Simulation summary

- C7H5LaO7S (010) (P-1), terminated by O over 2 H: r2SCAN+rVV10 isotropic surface stress f (tensile positive) 0.5 N/m
- Ag2Ga2TeSe3 (C2), Se-on-Te antisite defect (Se_Te), in the growth environment that most promotes this defect: r2SCAN+rVV10 with HSE06 band edges formation energy for EF in the middle of the band gap -0.04 eV
- ZnSiAsP (011) (I212121), terminated by a half-occupied layer of As over Zn, from the bulk band edges: r2SCAN valence band maximum below the vacuum level 4.91 eV
- stibnite Sb2S3 (Pnma), (100) surface, ending in S over Sb, from the bulk band edges: r2SCAN+rVV10 valence band maximum below the vacuum level 5.60 eV
- Hf2Pd (001) (I4/mmm), terminated by Hf over Hf: r2SCAN work function 3.72 eV
- ZnP2S6 (C2/c), missing Zn atom (v_Zn), in the growth environment that most promotes this defect: r2SCAN with HSE06 band edges (remark: further charges may be stable) formation energy for EF in the middle of the band gap 0.42 eV
- Ge0.881Si0.119O2 (P42/mnm), random alloy: r2SCAN volume per atom 9.1 Å3/atom
- theta-aluminium oxide, H in an interstitial position (H_i), in the growth environment that most promotes this defect: r2SCAN with HSE06 band edges defect formation energy at the valence band maximum (q = +1) -1.74 eV, defect formation energy at the valence band maximum (q = 0) 3.53 eV, defect formation energy at the valence band maximum (q = -1) 6.95 eV
- Ga2SiSe (I-42d), N atom occupying a Se lattice site (N_Se), in the growth environment that most promotes this defect: r2SCAN with HSE06 band edges formation energy for EF in the middle of the band gap 2.48 eV
- zinc-blende SiGe, H–P defect pair (H_i–P_Si), long-range-ordered alloy: HSE06 (remark: P_Si(+1) can rearrange into a lower defect) pairing energy for EF = Ev + Eg/2 (positive = bound) 0.43 eV, pairing energy for n-type limit, EF = Ec (positive = bound) 0.43 eV, pairing energy for neutral pair from neutral constituents (positive = bound) 1.34 eV
- iron(III) molybdate (Fe2Mo3O12) (Pbcn), (100) face, terminated by O over O and MoO: r2SCAN+U outward relaxation of surface O atoms relative to the slab center -0.09 Å
- ScIr3Si7 (R-3c), (0001) surface, ending in Sc over 3 Si: r2SCAN work function 3.98 eV